DFT results

## Zn4Hf4BiSb3 [I4mm, No. 107]
DFT (PBEsol) results
electronic density of states near the Fermi level (within about 0.4 eV): 0.394 states/eV per atom
highest Γ-point phonon frequency of the simulation cell: 186.4 cm-1
formation energy referenced to the P4/nmm phases of ZnHfBi and ZnHfSb: 4.662 meV/atom

## Al3AsTe2 [C2/m, No. 12]
HISS results
electronic density of states near the Fermi level (within about 0.4 eV): 0.225 states/eV per atom

## LiSn [P2/m, No. 10]
r2SCAN meta-GGA results
electronic density of states near the Fermi level (within about 0.4 eV): 0.269 states/eV per atom

## SrNbO3 [R-3c, No. 167]
AM05 results
electronic density of states near the Fermi level (within about 0.4 eV): 0.248 states/eV per atom

## MnCo [P4/mmm]
DFT (PBEsol) results
electronic density of states near the Fermi level (within about 0.4 eV): 1.349 states/eV per atom
near-E_F spin polarization: 20.48 %
highest Γ-point phonon frequency of the simulation cell: 302.1 cm-1
highest spin moment of any atom: 0.836 μB

## In3Al3PN5 [P3m1, No. 156]
r2SCAN meta-GGA results
electronic density of states near the Fermi level (within about 0.4 eV): 0.088 states/eV per atom

## In3Al4P4Bi3 [R3m, No. 160]
r²SCAN+SOC results
electronic density of states near the Fermi level (within about 0.4 eV): 0.251 states/eV per atom

## Zr4Pd4LiAg3 [Imm2, No. 44]
r2SCAN meta-GGA results
electronic density of states near the Fermi level (within about 0.4 eV): 0.453 states/eV per atom
highest Γ-point phonon frequency of the simulation cell: 451.1 cm-1

## Al2Ga2N2AsSb [Pmm2]
DFT-LDA results
electronic density of states near the Fermi level (within about 0.4 eV): 0.177 states/eV per atom
highest Γ-point phonon frequency of the simulation cell: 763.6 cm-1

## ordered Y3Zn2Al0.5Ga0.5 [C2/m, No. 12]
HSE06 hybrid DFT results
electronic density of states near the Fermi level (within about 0.4 eV): 0.568 states/eV per atom
formation energy referenced to the P-3m1 phases of Y3Zn2Ga and Y3Zn2Al: -0.239 meV/atom

## HfZrMoN3 [P63mc]
DFT (PBEsol) results
electronic density of states near the Fermi level (within about 0.4 eV): 0.457 states/eV per atom
isotropic shear modulus μ (Hill approximation): 121.4 GPa
Hill Young's modulus E_H: 320.0 GPa
C11: 472.0 GPa
C12: 186.1 GPa
C13: 203.2 GPa

## Fe3ZnC [Pm-3m]
DFT-LDA results
electronic density of states near the Fermi level (within about 0.4 eV): 0.995 states/eV per atom
near-E_F spin polarization: -49.70 %
highest spin moment of any atom: 1.424 μB

## Pd5In [P2/m, No. 10]
r2SCAN meta-GGA results
electronic density of states near the Fermi level (within about 0.4 eV): 0.806 states/eV per atom

## CuAgHgGeSe3Te [P1, No. 1]
DFT-LDA results
electronic density of states near the Fermi level (within about 0.4 eV): 0.138 states/eV per atom
formation energy referenced to the Cm phases of Ag2HgGeSe3Te and Cu2HgGeSe3Te: -0.231 meV/atom

## Hf3NbRu2Zn2 [I4mm, No. 107]
DFT-LDA results
electronic density of states near the Fermi level (within about 0.4 eV): 0.713 states/eV per atom

## Mo3TaSe6Te2 [P2/m, No. 10]
rev-vdW-DF2 results
electronic density of states near the Fermi level (within about 0.4 eV): 0.550 states/eV per atom

## Gd3ZrO [P-4m2, No. 115], -1.5% [001] uniaxial strain
r²SCAN+SOC results
electronic density of states near the Fermi level (within about 0.4 eV): 0.888 states/eV per atom
highest spin moment of any atom: 6.932 μB
largest absolute orbital contribution to an atom's magnetic moment: 0.015 μB

## Zr4Ti2O3 [C2/m, No. 12]
EV93 results
electronic density of states near the Fermi level (within about 0.4 eV): 0.387 states/eV per atom

## ordered LiGe2Sb2.5As0.5 [Cm, No. 8]
r²SCAN+SOC results
electronic density of states near the Fermi level (within about 0.4 eV): 0.107 states/eV per atom

## Zr2TiAg3Zn3In3 [Cmm2]
HSE06 hybrid DFT results
electronic density of states near the Fermi level (within about 0.4 eV): 0.388 states/eV per atom
formation energy referenced to the P4mm phases of TiAgZnIn and ZrAgZnIn: 2.289 meV/atom

## Zr2TiMnAl3 [P6mm, No. 183]
LDA+SOC results
electronic density of states near the Fermi level (within about 0.4 eV): 0.854 states/eV per atom
highest spin moment of any atom: 2.047 μB
largest absolute orbital contribution to an atom's magnetic moment: 0.008 μB

## Ti5NbCN5 [P3m1, No. 156]
r²SCAN+D3(BJ)-ATM results
electronic density of states near the Fermi level (within about 0.4 eV): 0.380 states/eV per atom

## Sc4BiSb3Te4 [I4mm], on the lattice of Sc4BiSb3Se4
HSE06 hybrid DFT results
electronic density of states near the Fermi level (within about 0.4 eV): 0.325 states/eV per atom

## Cr4Al [C2/m]
SCAN results
electronic density of states near the Fermi level (within about 0.4 eV): 0.624 states/eV per atom

## Ge3InGaTe6 [R3m, No. 160]
HSE06 hybrid DFT results
electronic density of states near the Fermi level (within about 0.4 eV): 0.227 states/eV per atom

## Pd3Ag [C2/m, No. 12]
vdW-DF2 results
electronic density of states near the Fermi level (within about 0.4 eV): 1.518 states/eV per atom

## Ti2PSe2 [C2/m, No. 12]
rVV10 results
electronic density of states near the Fermi level (within about 0.4 eV): 0.422 states/eV per atom

## SnPb5Si2 [I-4, No. 82]
AM05 results
electronic density of states near the Fermi level (within about 0.4 eV): 0.204 states/eV per atom

## triiron tetraselenide [Fd-3m, No. 227], under an applied pressure of 5 GPa
r2SCAN meta-GGA results
electronic density of states near the Fermi level (within about 0.4 eV): 0.735 states/eV per atom
near-E_F spin polarization: -7.43 %
highest spin moment of any atom: 2.608 μB
observed: Fe3Se4 (monoclinic, pseudo NiAs type, C2/m) at ambient pressure: ordered moment = 2.27 μB (powder, for Fe, 4.2 K, Fe(2) site, 4(i), neutron diffraction)

## ordered Ca2IrIn0.5Ga0.5N [I4/mmm, No. 139]
r2SCAN meta-GGA results
electronic density of states near the Fermi level (within about 0.4 eV): 0.440 states/eV per atom
highest Γ-point phonon frequency of the simulation cell: 851.2 cm-1

## WCo [Pmma, No. 51]
rVV10 results
electronic density of states near the Fermi level (within about 0.4 eV): 0.965 states/eV per atom
highest Γ-point phonon frequency of the simulation cell: 260.2 cm-1

## Ni3SnN [Pm-3m]
WC results
electronic density of states near the Fermi level (within about 0.4 eV): 0.647 states/eV per atom